Computed values

* wurtzite AlN (space group P6_3mc, hexagonal), complex of a substitutional Ti impurity at the Al site and an interstitial H atom, charge +1, spin 1/2, about Cs symmetry, nucleus: Al with 4 N at 1.89 to 1.90 Å, 3.2 Å from the atom with the most spin, mean of 2 alike: DD-PBE0 on HSE06 geometries (remark: this charge is never the stable one; the isotropic part lacks core polarization) ²⁷Al isotropic hyperfine coupling constant 3.60 MHz, axial part b of the aluminum-27 hyperfine interaction (A∥ = A_iso + 2b) 0.66 MHz